Simulation summary

We ran r2SCAN+rVV10 on RhAuBi4 in No. 14 and found that its density is 12.14 g/cm^3, its formation energy ΔEcp relative to the most competing phases is 24 meV atom⁻¹, its cohesive energy per atom is 3.40 eV atom⁻¹ and its density of states at the Fermi energy is 0.36 per eV per atom.